DFT results

AgHg2AlO4 (I-42m)
functional: r2SCAN+rVV10
average volume per atom: 14.8 Å^3/atom